| formula | case | theory | remark | through-thickness electric field in the film (positive along P, negative against it) [MV/cm] |
|---|---|---|---|---|
| a shorted capacitor of polar (Pca21) Hf0.5Zr0.5O2 (001) between Mo(110) electrodes | 8 cation planes thick, ordered alloy, bcc Mo strained to fit the film, abrupt single-domain model, polarization counted from cubic fluorite, with Ru in place of the metal of the electrode's first plane at its top interface, polarized toward the top interface | r²SCAN+rVV10 | not checked against measurements; an electrode reconstructed | 4.9 |
| short-circuited IrAl/KNbO3/IrAl (001) heterostructure with Ir-terminated IrAl and with KNbO3 in the tetragonal P4mm phase | 16 cation planes thick, ending in NbO2 below and KO above, CsCl-type IrAl strained to fit the film, abrupt single-domain model, polarized toward the top interface, reached by spontaneous reversal from the opposite polarity | TASK on r²SCAN+rVV10 geometries | not checked against measurements; the electrode is strained by up to 6.1%; sensitive to the k-mesh; carriers spilled into the film in r2SCAN+rVV10, so barriers and fields reflect a pinned band edge, not the interface | -1.9 |